| crystal | space group | case | method | remark | result |
|---|---|---|---|---|---|
| amorphous InGaZnO4 | - | Ga atom (neighbours O at 1.82, 1.85, 1.85 and 1.88 Å; nearest metal Zn at 2.82 Å), defect-free, quenched sample 6 | r2SCAN | not checked against measurements; a learned potential made the glass | initial-state Ga 1s core-level binding energy shift relative to the Ga average in the defect-free film 0.16 eV |
| gas-phase reaction AlF3(thf) → AlF3 + THF | - | thf: tetrahydrofuran | CCSD(T)//PBE0-D3(BJ) | - | bond dissociation enthalpy at 298 K 160.9 kJ/mol |
| tantalum nitride | No. 225 | random distribution of tantalum vacancies, c = 5.8/100 per lattice site, or 12% relative to Ta sites only | LDA on PBEsol geometries | the perfect host distorts too | density of states at the Fermi level 0.29 states/(eV atom) |
| elementary step CHCCCHCHC* → CCHCHCCC* + H* at the Al/Ir-terminated (110) surface of IrAl | - | - | r2SCAN+rVV10//rev-vdW-DF2 | the same calculation in rev-vdW-DF2 missed its lab check | activation energy from the adsorbed reactant 0.91 eV |
| Mo-O bond breaking by OH⁻(aq) in MoO3 modeled as a MoO2(OH)-OMoO2OH cluster | - | 3 additional explicit water molecules, 1 M etchant, hydrolysis | DLPNO-CCSD(T)/CBS//B3LYP-D4 plus ωB97M-V/SMD solvation | this method missed its lab check; the metal has fewer neighbors than in many solids, so may react far more easily than its film; the metal may hold too few waters; ωB97M-V's barriers on metals are below measured ones; forms with a further bridge, which can be much lower, were left out | Gibbs free energy barrier at 25 °C (largest rise from the reactants or any preceding minimum) 37.7 kJ/mol; log10 of the pseudo-first-order Eyring rate constant per bond in s⁻¹ at 25 °C and 1 mol/L etchant 6.2 |
| reactant complex of the gas-phase ligand exchange SiH(N(CH3)2)3 + AlH3 → SiH2(N(CH3)2)2 + AlH2(N(CH3)2) | - | singlet spin state | ωB97X-D3(BJ) | - | d(Si–N) for the bond broken by the reaction 1.82 angstrom; Mayer bond order of the Si–N bond broken in the reaction 0.84; d(Al–H) for the bond broken by the reaction 1.60 angstrom; Mayer bond order of the Al–H bond broken in the reaction 0.92; Si–H distance (bond formed in the reaction) 3.43 angstrom; Mayer bond order (MBO) of the Si–H bond created during the reaction 0.02 |
| elementary step CNH2* → CNH* + H* at the Al/Co-terminated (110) surface of CoAl | - | - | r2SCAN+rVV10//rev-vdW-DF2 | the same calculation in rev-vdW-DF2 missed its lab check; the slab's lower magnetic state isn't used | activation energy from the adsorbed reactant 1.40 eV |
| AlMe2Cl adsorbed on a free monolayer of MoSe2 | - | associative (non-dissociative) adsorption at 0.66 nm⁻² | rev-vdW-DF2//r2SCAN+rVV10 | not checked against measurements; counts from the monomer, though the vapour can be largely dimers | E_slab+ads − E_slab − E_ads,free -0.53 eV |
| zinc oxide | - | Zn-site Pt, charge +2, spin 1, about C3v symmetry, nucleus: Zn with 4 O at 1.94 to 2.02 Å, 3.36 Å from the atom with the most spin, mean of 6 alike | r2SCAN on HSE06 geometries | the ground state is unsure | zinc-67 nuclear quadrupole coupling constant (NQCC) 17.2 MHz; spin-up minus spin-down electron count in the atom's Voronoi cell 0.013 electrons |
| self-trapped holes (a peroxide at charge +2) in amorphous In-Ga-Zn oxide (In:Ga:Zn = 1:1:2) | - | on atoms within a few Å of an O site at the top of the valence band, originally bonded to Ga at 1.82 Å, Zn at 1.90 Å, Zn at 2.03 Å, Zn at 2.22 Å, Fermi level at the conduction band minimum, against the perfect film | HSE06 | a learned potential made the glass; not checked against measurements, and a related check on crystals missed; one site in one model | energy required to form the defect in charge state +2 3.59 eV |
| monoclinic HfO2(-111) hydroxylated to 2.3 bridged and 2.3 terminal OH groups/nm² | - | F atom (bonded to Cl) of intact adsorbed ClF3, surface concentration Γ = 0.76 nm⁻² | r2SCAN+rVV10 | partly dissociated, with a bond stretched by over 18%; at best metastable, as a reacted form is lower | bonded F–Cl distance 1.76 angstrom; height z (z = 0 at the top heavy atom of the adsorbate-free surface) 2.3 angstrom |
| isolated Pb atom on a suspended pristine 1T-HfS2 monolayer | - | - | RPBE on r2SCAN+rVV10 geometries | not checked against measurements; may not be converged; assumes that the spin changes freely | activation energy for penetration of the sheet from the site where it lands 4.81 eV |
| [TeO(HO2)(OH)4]⁻ + H2O2 = [TeO(HO2)2(OH)3]⁻ + H2O (aqueous) | - | ligand, in any protonation state: peroxide | LC-ωPBE-D3(BJ)/SMD//B3LYP-D4 with no outer waters | not checked against measurements, and ωB97M-V/SMD's mean absolute error on binding constants is 8.1 log units | log10 equilibrium constant (25 °C) -0.9 |
| Sn on Ta's site in amorphous Ta50Si20N30 | - | mean over sites | r2SCAN | a learned potential made the glass | Bader partial charge of tin 0.42 e; Bader atomic volume of Sn 18.1 Å3; magnetic moment on Sn 0.0 μ_B; shortest Sn–X distance (X = any atom) 2.28 angstrom |
| Ir_3 on clean Si(100)-p(2×2) with buckled dimers | - | lowest-energy motif found, surface reactions not excluded | PBEsol | the same calculation in r2SCAN+rVV10 missed its lab check; an atom lies within the surface; includes the cost of raising sunken adatoms to the surface; it reacts with the surface, and a lower structure may well be missing | −E_form per atom of the adsorbed cluster, relative to isolated adatoms (positive = stable) 0.86 eV |
| surface reaction MoCl4_ads → MoCl3_ads + Cl_ads on Mo(110) with 10.7 × 10¹⁴ cm⁻² of preadsorbed O | - | slab cell with a surface area of 1.12 nm² | r2SCAN+rVV10//rev-vdW-DF2 | the same calculation in rev-vdW-DF2 missed its lab check on clean surfaces' barriers; the layer has a lower arrangement that the search missed | apparent activation energy relative to the gas-phase reactant -2.95 eV; coverage-induced shift of the transition-state energy from its clean-surface value, both relative to the gas phase 2.78 eV |